Calculated properties

PBEsol predicts that In2Al3As3Bi2 [Imm2] has an elastic Debye temperature of 222.9 K.

r²SCAN predicts that NaRhS2 [P-3m1] ([11-20] axis strained uniaxially by +1%) has a mean transverse strain of -0.281 %.

r²SCAN+rVV10 predicts that Ti4SnS5Se5 [P3m1] has a lowest optical phonon at the zone centre (negative if imaginary) of 15.42 cm⁻¹.

PBEsol predicts that AgZrPd2 [P4/mmm] has a resistivity times mean free path, ρλ (mean over directions) of 15.29 10⁻¹⁶ Ω m², a resistivity times mean free path, ρλ (in the basal plane) of 13.34 10⁻¹⁶ Ω m², a resistivity times mean free path, ρλ (along c) of 21.62 10⁻¹⁶ Ω m² and a Poisson's ratio (Hill average) of 0.356.

r²SCAN gives Al2SbAs [P-4m2] (SL with (m, n) = (4, 4)) a density of 3.998 g/cm³, a mean distance to the nearest neighbour of 2.559 Å, a lattice constant a of 4.198 Å, a lattice constant c of 23.63 Å, a mean distance from As to its 4 nearest neighbours of 2.499 Å and a mean distance from Sb to its 4 nearest neighbours of 2.637 Å.

HSE06 predicts that Fe2Co [C2/m] has a computed band gap of 0.0 eV.

HSE06 gives BaAgSn3 [I4mm] a computed band gap of 0.0 eV.

PBEsol gives LuScCu2O2S2 [P4mm] an elastic constant C44 of -1.41 GPa.

HSE06 predicts that SrSeO4 [I41/a] (-2.25% biaxial strain in the (001) plane, other dimensions held) has a computed smallest direct gap of 6.117 eV.

r²SCAN gives MgHg4STe4 [I-4m2] (+1.5% equibiaxial strain in (001), other strain components zero) (remark: without LO-TO splitting) a top optical phonon of 257 cm-1.

r²SCAN+D4 predicts that CsCl-type KH (under biaxial strain of +1.2% in the (001) plane) has an energy relative to the unstrained cell of 0.920 meV/atom and a mean in-plane stress, positive in tension of 0.637 GPa.

r²SCAN predicts that Cd2OSe [Pnma] (on the lattice of Cd2OS) has a mean distance to the nearest neighbour of 2.260 Å and a mean distance from the Se site to its 5 nearest neighbours of 2.712 Å.

TPSS gives TiRuAuPt [Pmmm] (at the lattice parameters of TiRuIrPt) a density of states within about 0.2 eV of the Fermi level of 0.657 states/eV per atom and a mean Fermi velocity of 3.430 10⁵ m/s.

WC gives MgCdS2 [R3m] (remark: doubtful: it includes the strain energy of another functional's geometry) an energy relative to the P-4m2 structure of 1.52 meV/atom.

HSE06 predicts that NbFeNiSi2 [I-4m2] (on the lattice of ZrFeNiSi2) has a lowest optical phonon at the zone centre (negative if imaginary) of 104.6 cm⁻¹.

rev-vdW-DF2 predicts that La3LuSe4F4 [Imm2] (remark: doubtful: it includes the strain energy of another functional's geometry) has an energy of mixing from LuSeF and LaSeF in the Cmcm structure of 25.72 meV/atom.

PBEsol gives Ca2Rh2Zn [Immm] an elastic Debye temperature of 283.0 K.

LDA predicts that BeZn3Te4 [P-4m2] (under biaxial strain of -1.2% in the (100) plane) has a volume of 25 Å³/atom.

HSEsol gives K4Sr4AsPBi2 [I4mm] a lowest optical phonon at the zone centre (negative if imaginary) of -27.96 cm⁻¹.

HSE06 gives Ti3AuN [Pm-3m] (+3% biaxial strain in the (001) plane) a lowest optical phonon at the zone centre (negative if imaginary) of 124.5 cm⁻¹.

r²SCAN gives YAgAl [P-62m] an energy of formation of -0.5 eV/atom.

PBEsol gives Hf3LiAl2 [P4/mmm] a bulk modulus of 71 GPa.

LDA gives Pb2CdS2Se [Cm] a mean electron mass of 0.24 m_e.

HSE06 predicts that Ba2YTaO6 [I4/m] (remark: without LO-TO splitting) has a top optical phonon of 824 cm-1.